According to r2SCAN+U, MgMoF₅ (magnesium molybdenum fluoride) (P2₁/c, #14) has a calculated least direct gap of 3.98 eV.

According to HSE06, LiV₂Br₆ (lithium vanadium bromide) (P-31m, #162) has a calculated least direct gap of 1.04 eV.

According to HSE06, Cs₂Ho₂PuS₆ (cesium holmium plutonium sulfide) (C2/m, #12) (remark: 4f levels left out) has a calculated least direct gap of 2.21 eV.

According to HSE06, zhangpeishanite (barium fluoride chloride) has a calculated least direct gap of 6.83 eV and a calculated band gap with spin-orbit coupling of 6.79 eV.

According to HSE06, KInSe₂O₈ (R-3, #148) has a calculated least direct gap of 5.08 eV and a calculated band gap with spin-orbit coupling of 4.91 eV.

According to HSE06, Ag5VS4Br2 (Amm2) has a calculated least direct gap of 1.18 eV and a calculated band gap with spin-orbit coupling of 1.18 eV.

At the HSE06 level, (XeF2)(N2O4) (P-1) shows a calculated least direct gap of 4.16 eV, a calculated band gap with spin-orbit coupling of 3.99 eV and a calculated least direct gap with spin-orbit coupling of 4.18 eV.

According to HSE06, In₃CuSb₂Te₂ (P-4m2, #115) has a calculated least direct gap of 0.56 eV, a calculated band gap with spin-orbit coupling of 0.31 eV and a calculated least direct gap with spin-orbit coupling of 0.31 eV.

At the r²SCAN level, YCu₃Se₃ (yttrium copper selenide) (R-3, #148) shows a calculated least direct gap of 1.39 eV. When YCu3Se3 (trigonal, P-3) is measured, the band gap is 0.88 eV (thermal gap from conductivity).

At the HSE06 level, MgS2O6F2 (P-3) shows a calculated least direct gap of 8.68 eV and a calculated band gap with spin-orbit coupling of 8.37 eV.

At the HSE06 level, CsNaTiSe₃ (cesium sodium titanium selenide) (Cmcm, #63) shows a calculated least direct gap of 1.94 eV and a calculated band gap with spin-orbit coupling of 1.84 eV.

At the HSE06 level, orthorhombic NH₄MnF₃ perovskite shows a calculated least direct gap of 5.46 eV.